Calculated properties

formula & space group & case & method & remark & activation energy of diffusion with equilibrium vacancies (Sc-rich) [eV] & activation energy of diffusion with equilibrium vacancies (Al-rich) [eV] \\
\hline
ScAl & Pm-3m & Cu migration by the vacancy mechanism, on Sc's site, paired with a vacancy of Sc, rich limits set by the pure elements or spontaneous vacancies, ignoring other compounds & r²SCAN & this method missed its lab check; the whole cell distorts, so it may depend on the cell's size; may not be converged with the cell's size; an upper bound; diffusion in real samples may be far faster & 2.86 & 1.87 \\